At the DFT-r2SCAN level, KNiIO$_6$ in #149 shows a mean Bader charge on potassium atoms of 0.90 e, a mean Bader charge on nickel atoms of 1.57 e, a mean Bader charge on iodine atoms of 3.58 e and a mean Bader charge on oxygen atoms of -1.01 e.

At the DFT-r2SCAN level, N7 Si4 Sr1 Yb1 in P6₃mc shows a mean atoms-in-molecules (AIM) basin volume for Sr of 17.0 Å³, a mean atoms-in-molecules (AIM) basin volume for Yb of 11.9 Å³, a mean atoms-in-molecules (AIM) basin volume for Si of 3.3 Å³ and a mean atoms-in-molecules (AIM) basin volume for N of 15.5 Å³.

According to r2SCAN+U+rVV10, Cs3RbMn2I8 in P-3m1 has a number of electrons in occupied 5p states per Cs atom of 6.0, a mean energy of the filled cesium 5p states measured from the valence band edge of -7.73 eV, a number of electrons in occupied 4p states per Rb atom of 6.0, a mean energy of the filled rubidium 4p states measured from the valence band edge of -10.02 eV, a number of electrons in occupied 3d states per Mn atom of 5.3 and a mean energy of the filled manganese 3d states measured from the valence band edge of -3.38 eV.

At the DFT-r2SCAN level, Ba$_2$AgAu$_6$Si in #166 shows an imaginary dielectric function ε$_2$ (interband only) at 0.5 eV of 43, an imaginary dielectric function ε$_2$ (interband only) at 0.75 eV of 33, an imaginary dielectric function ε$_2$ (interband only) at 1 eV of 30, an imaginary dielectric function ε$_2$ (interband only) at 1.25 eV of 24, an imaginary dielectric function ε$_2$ (interband only) at 1.5 eV of 17 and an imaginary dielectric function ε$_2$ (interband only) at 2 eV of 12.

According to r2SCAN+rVV10, C$_{18}$H$_6$F$_{18}$N$_2$ in #2 has a heat of formation of -0.93 eV per atom.

At the r2SCAN+U level, Na$_2$NpO$_3$ in #12 shows a volume per atom of 14.2 A^3/atom.

At the DFT-r2SCAN level, YSc$_4$Pd$_5$ in #123 shows a bulk elastic modulus of 116 GPa.

At the r2SCAN+U level, BiCrWO6 in P42nm shows a first-order pressure coefficient of the electronic gap of -9.1 meV/GPa, a calculated band gap volume deformation potential of 1.65 eV, a d ln M/d ln V of 0.25 and a B of 181 GPa.

At the r2SCAN+rVV10 level, Tl$_2$HgPtBr$_6$ in #225 shows a volume per atom of 30.7 A^3/atom.

According to DFT-r2SCAN, Y$_2$Ni$_3$RhP$_4$ in #115 has a volume per atom of 14.6 A^3/atom.

At the DFT-r2SCAN level, ζ-V$_4$C$_3$ shows a width of the energy range where the principal components of Re ε differ in sign of 0.00 eV and a mean interband ε″ (800–2500 nm) of 51.

At the r2SCAN+rVV10 level, Nb$_2$Se$_3$S in #187 shows a μ$_{0M}$ of 0.15 T and a P(E$_F$) of -56 %.

At the DFT-r2SCAN level, PbNb(PO$_4$)$_2$ in #12 shows a mean Bader charge on lead atoms of 1.59 e, a mean Bader charge on niobium atoms of 2.62 e, a mean Bader charge on phosphorus atoms of 3.88 e and a mean Bader charge on oxygen atoms of -1.50 e.

At the DFT-r2SCAN level, ScNi$_5$B$_2$ in #71 shows a Sc 3d projected DOS at the Fermi level (states/eV per Sc atom) of 0.66, a Ni 3d projected DOS at the Fermi level (states/eV per Ni atom) of 0.56 and a B 2p projected DOS at the Fermi level (states/eV per B atom) of 0.30.

According to r2SCAN+U, YbCrF$_5$ in #15 has a number of electrons in occupied 2p states per F atom of 5.6 and an E$_F$-referenced center of mass of the occupied F 2p partial DOS of -6.97 eV.

According to DFT-r2SCAN, Ti$_4$FeRh$_5$ in #123 has a bare Drude plasma energy of 4.38 eV, a lowest bare plasma energy over all polarisations of 2.39 eV, a lowest volume plasmon energy E$_p$ of 10.83 eV, a percentage of solar radiation absorbed by an opaque slab of 44 %, a visible light transmission (VLT) through a 10 nm film of 22 % and a width of the energy range where the principal components of Re ε differ in sign of 0.00 eV.

At the r2SCAN+rVV10 level, C$_{18}$H$_{20}$CuN$_6$O$_{14}$ in #2 shows a number of electrons in occupied 2p states per N atom of 2.3, a mean energy of the filled nitrogen 2p states measured from the valence band edge of -7.90 eV, a number of electrons in occupied 1s states per H atom of 0.6 and a mean energy of the filled hydrogen 1s states measured from the valence band edge of -5.60 eV.

According to r2SCAN + spin-orbit coupling, Cl6 Li1 Rh1 Tl2 in P3̄m1 has a valence-band spin-splitting energy of 0.00 meV, a valence-band spin-splitting coefficient α of 0.00 eV Å, a SOC-induced conduction-band spin splitting of 0.00 meV and a conduction-band spin-splitting constant α of 0.00 eV Å.

According to DFT-r2SCAN, Pd$_3$AuZn$_4$ in #123 has a C$_{11}$ of 198 GPa, a C$_{12}$ of 122 GPa, a C$_{13}$ of 143 GPa, a C$_{33}$ of 163 GPa, a C$_{44}$ of 70.2 GPa and a C$_{66}$ of 53.9 GPa.

According to DFT-HSE06, Cs$_3$PmSb$_2$O$_6$ in #164 (remark: 4f levels left out) has a calculated E$_g$ (direct) of 3.94 eV, a calculated fundamental gap including spin–orbit effects of 3.88 eV and a calculated lowest direct bandgap including spin-orbit interaction of 3.89 eV.

According to DFT-r2SCAN, LaMgAg$_4$ in #216 has a bare Drude plasma energy of 4.05 eV, a lowest volume plasmon energy E$_p$ of 9.17 eV, a localized surface plasmon resonance quality factor −ε$_1$/ε$_2$ at 633 nm of 0.72, a percentage of solar radiation absorbed by an opaque slab of 36 %, a visible light transmission (VLT) through a 10 nm film of 31 % and a mean interband ε″ (800–2500 nm) of 44.

According to DFT-r2SCAN, Mg3Zn3As4 in Cm has a Pugh ratio (K/G) of 1.91, a longitudinal wave speed c$_L$ of 4.74 km s⁻¹, a shear sound velocity of 2.63 km s⁻¹, an average elastic wave velocity v$_m$ of 2.93 km s⁻¹, a Debye temp. of 312 K and an amorphous limit of the lattice thermal conductivity of 0.71 W m⁻¹ K⁻¹.

According to r2SCAN+U, K2Cu3ZrF12 in C2 has a shortest Cu–F distance of 1.89 Å, a shortest Zr–F distance of 2.00 Å and a shortest K–F distance of 2.75 Å.

According to DFT-r2SCAN, MgTaNbO6 in P21212 has a C$_{44}$ of 75.4 GPa, a C$_{55}$ of 85.8 GPa and a C$_{66}$ of 100 GPa.